First-principles data

With B3LYP-D4/C-PCM, we obtain for the second transition state in the aqueous oxidation of the Si-Si bond of SiF3-SiH3 (a cluster model of silicon) by H2O2 with NH3 (3 further explicit waters, etchant at 1 mol/L, its parts already together, multistep oxidation; at this point: H transfer) a Si–Si(leaving group) distance of 2.353 Å and an imaginary frequency magnitude of 588 1/cm.